Computed values

r2SCAN, for one domain at 0 K predicts that Al2N3H3 (Cmc21, no. 36) has an absolute c-axis piezoelectric strain coefficient d33 of 1.2 pC/N. r²SCAN gives Al5Ag (P63/mmc, no. 194) an average interband ε2 from 800 to 2500 nm of 114.0, an average 700–1350 nm optical absorption per particle volume for a small spherical nanoparticle in water of 1.1 μm² per μm³ and an average 400–700 nm optical absorption per particle volume for a small spherical nanoparticle in water of 3.9 μm² per μm³. r2SCAN+rVV10, from the Fermi surface predicts that Sn2AsTe (R-3m, no. 166) has an average plasma frequency ωp of 6.41 eV. r2SCAN+rVV10 predicts that GaSO3Cl2F (P1, no. 1) has a magnetic moment of 0.0 μB per atom. r2SCAN+rVV10 gives (CF4)(NOF3) (P1) a ΔHf of -1.3 eV per atom. r2SCAN, with independent particles gives HgGeTe (P3m1, no. 156) an imaginary refractive index k of the film at 193 nm of 1.60, a Re(ñ) of the film at 193 nm of 0.74 and a thickness for OD 3 at 193 nm of 72 nm. DD-r2SCANH with spin-orbit coupling gives La2O2Te (I4/mmm, no. 139) a calculated E_gap of 3.1 eV. r²SCAN gives Sn5TiO12(210) (P-421m, no. 113) an E_surf of 1.5 J/m2. HSE gives AlMgSm3S7 (P63, no. 173) a volume per atom of 22 Å3/atom. Boltzmann transport with scattering in proportion to the density of states (r2SCAN's bands fitted to HSE06's, with spin-orbit coupling) predicts that cubic NiP2 (Pa-3, no. 205) (temperature: 600, bands: hse06, doping: 21) has an n-type Seebeck coefficient S (n = 10²¹ cm⁻³, T = 600 K, τ⁻¹ ∝ DOS) of -54 uV/K and a Seebeck coefficient α with DOS-proportional scattering at a p-type doping level of 10²¹ cm⁻³ and 600 K of 22 uV/K. r²SCAN gives Ga4Ge3SiO8N4 (P2, no. 3) a rigidity modulus of 104 GPa and a modulus of elasticity of 268 GPa. r²SCAN predicts that Mg7Ga3 (P63mc) has a spectral width of the hyperbolic region of 0.00 eV, a CIELAB chroma of 0.0, a L* of 91, an a* value of 0.00, a CIELAB b* of 0.0 and a plasma energy (minimum over polarisation directions) of 3.61 eV. r2SCAN+rVV10 gives VCu2Te2 (R-3m, no. 166) a magnetic moment of 0.0 μB per atom. r²SCAN gives perovskite WNaO3 a reflectivity difference ΔR between polarisations at λ = 555 nm of 0 points. r²SCAN gives Be2NiY (R-3m, no. 166) a theoretical density of 5.06 g/cm^3, an energy relative to the most stable decomposition products of 90 meV atom⁻¹, a cohesive energy per atom of 4.30 eV per atom and a DOS(EF) of 0.49 per eV per atom. r²SCAN gives CaMgN (C2/m) a ΔHf of -0.8 eV per atom.